First-principles data

cubic diamond (C), cadmium at a substitutional site (Cd<sub>C</sub>), net charge -2 e by PBEsol (remark: from a small supercell, whose images affect the defect strongly) -> direction-independent on-site spring constant k of cadmium 41.5 eV/Å²
3C-SiC [F-43m], Cd on C's site, charge +4 by r2SCAN -> direction-independent on-site spring constant k of cadmium 10.6 eV/Å²
InP, cadmium atom occupying an indium lattice site (Cd<sub>In</sub>), net charge -1 e by r2SCAN -> direction-independent on-site spring constant k of cadmium 6.0 eV/Å²
diamond-cubic Ge [Fd-3m], Cd on Ge's site, charge -2 by PBEsol (remark: the host's gap nearly or wholly closes in this functional; sensitive to a small gap between the defect's levels) -> direction-independent on-site spring constant k of cadmium 8.7 eV/Å²
wurtzite GaN [P63mc], Cd on Ga's site, charge -1 by HSE06 -> on-site spring constant k<sub>min</sub> of cadmium in the most compliant direction 13.2 eV/Å², intermediate principal value of the onsite force-constant tensor Φ<sub>ii</sub> of the cadmium atom 13.3 eV/Å², largest eigenvalue of the on-site force-constant matrix of Cd 13.3 eV/Å²